{"compound": "ruthenium monoaluminide", "space_group": "Pm-3m", "system": "vacancies created by randomly removing Ru atoms, concentration 12% on the ruthenium sublattice, 6.1 per 100 sites overall", "method": "PBEsol", "typical Ru–Ru NN distance [Å]": 2.94, "typical distance d(Ru–Al) to the closest Al atom [Å]": 2.55, "typical Al–Al NN distance [Å]": 2.93}
{"compound": "rhodium aluminide", "space_group": "Pm-3m", "system": "random substitution of rhodium by ruthenium, concentration 12% on the rhodium sublattice, 6.1 per 100 sites overall", "method": "PBEsol", "typical Ru–Ru NN distance [Å]": 3.40, "typical distance d(Ru–Rh) to the closest Rh atom [Å]": 2.98, "typical distance d(Ru–Al) to the closest Al atom [Å]": 2.54, "typical Rh–Rh NN distance [Å]": 2.96, "typical distance d(Rh–Al) to the closest Al atom [Å]": 2.56, "typical Al–Al NN distance [Å]": 2.95}
{"compound": "ruthenium monosilicide", "space_group": "Pm-3m", "system": "random substitution of ruthenium by silicon, concentration 24% on the ruthenium sublattice, 11.8 per 100 sites overall", "method": "PBEsol", "remark": "the lattice partly rebuilt itself on relaxing; a cell changed shape, which a film might not allow; not fully relaxed", "typical Ru–Ru NN distance [Å]": 2.88, "typical distance d(Ru–Si) to the closest Si atom [Å]": 2.38, "typical Si–Si NN distance [Å]": 2.48}
{"compound": "Al₃Ru₂", "space_group": "I4/mmm", "system": "anti-site disordering, degree of long-range order η = 0.75, 1 for perfect order, 0 for a random alloy", "method": "PBEsol", "typical Ru–Ru NN distance [Å]": 2.76, "typical distance d(Ru–Al) to the closest Al atom [Å]": 2.49, "typical Al–Al NN distance [Å]": 2.66}